ordered Cd$_{0.25}$Zn$_{0.75}$Se$_{0.25}$S$_{0.5}$Te$_{0.25}$ (Cm, monoclinic); OFR2; E$_{mix}$ (ref. CdZn$_{3}$S$_{3}$Te and CdZn$_{3}$Se$_{3}$Te, both Cm): 5.823 meV per atom